Computed values

Calculations on the gas-phase reaction ReEt(CO)5 → ReEt(CO)4 + CO with a collision-limit estimate on r²SCAN-D4//PBE0-D3(BJ) (remark: not checked against measurements) yield a log10 of an upper bound on the high-pressure rate constant in s⁻¹ (200 °C) of 2.5, a log10 of an upper bound on the high-pressure rate constant in s⁻¹ (300 °C) of 5.1 and a log10 of an upper bound on the high-pressure rate constant in s⁻¹ (400 °C) of 6.9.

With a collision-limit estimate on ωB97M-V//PBE0-D3(BJ), we obtain for the gas-phase reaction BH2F → BH2 + F (remark: not checked against measurements) a log10 of an upper bound on the high-pressure rate constant in s⁻¹ (200 °C) of -61.5, a log10 of an upper bound on the high-pressure rate constant in s⁻¹ (300 °C) of -47.8 and a log10 of an upper bound on the high-pressure rate constant in s⁻¹ (400 °C) of -38.1.

With a collision-limit estimate on CCSD(T)//PBE0-D3(BJ), we obtain for the gas-phase reaction SMe → S + Me (remark: not checked against measurements) a log10 of an upper bound on the high-pressure rate constant in s⁻¹ (200 °C) of -16.2, a log10 of an upper bound on the high-pressure rate constant in s⁻¹ (300 °C) of -10.5 and a log10 of an upper bound on the high-pressure rate constant in s⁻¹ (400 °C) of -6.5.

Calculations on the gas-phase reaction Ti(iPr)Cl3 → TiCl3 + iPr with a collision-limit estimate on ωB97M-V//PBE0-D3(BJ) (remark: not checked against measurements; unsure, as CCSD(T) disagrees) yield a log10 of an upper bound on the high-pressure rate constant in s⁻¹ (200 °C) of -1.0, a log10 of an upper bound on the high-pressure rate constant in s⁻¹ (300 °C) of 2.5 and a log10 of an upper bound on the high-pressure rate constant in s⁻¹ (400 °C) of 4.9.